Computed values

An O atom (bonded to 1 In, 1 Ga and 2 Zn; 3.21 Å from the defect) at interstitial H (charge -1; as a hydroxyl; nearest metals Zn at 2.6 Å, Zn at 2.7 Å, In at 2.7 Å, In at 2.9 Å and Zn at 3.4 Å) in amorphous InGaZnO4 was studied in r2SCAN (remark: not checked against measurements; a learned potential made the glass; it may ionize in a larger cell; metals trap two of the electrons, and in HSE06 such forms are almost never as stable as charge +1; without the cell's charged background, about 0.2 eV higher per unit of positive charge; with the core hole its sign may differ), where its initial-state O 1s binding energy relative to the average for oxygen in the defect-free film equals -0.08 eV and its initial-state chemical shift of the O 1s XPS binding energy from the same atom's defect-free value equals 0.01 eV.

An O atom (bonded to 3 In and 1 Zn; 2.35 Å from the defect) at interstitial H (charge -1; as a hydroxyl; nearest metals In at 2.6 Å, In at 2.6 Å, In at 2.7 Å, Ga at 2.8 Å and In at 2.8 Å) in amorphous multicomponent oxide with In, Ga and Zn cations in a mole ratio of 2:2:1 was studied in r2SCAN (remark: not checked against measurements; a learned potential made the glass; it may ionize in a larger cell; metals trap two of the electrons, and in HSE06 such forms are almost never as stable as charge +1; without the cell's charged background, about 0.2 eV higher per unit of positive charge; with the core hole its sign may differ), where its initial-state O 1s binding energy relative to the average for oxygen in the defect-free film equals -0.30 eV and its initial-state chemical shift of the O 1s XPS binding energy from the same atom's defect-free value equals 0.12 eV.